Calculated properties

| crystal | space group | case | theory | remark | result |
|---|---|---|---|---|---|
| Sn2Ge3 | C2/m | Sb substituting for Ge (site 2 of 3), 1 in 18 | LDA | doubtful: it includes the strain energy of another functional's geometry | ΔE<sub>sub</sub> 0.40 eV |
| triclinic Ru<sub>3</sub>TiSc<sub>2</sub>Li<sub>2</sub>O<sub>12</sub> | P1 | - | r2SCAN | - | V/N 10.2 Å3/atom |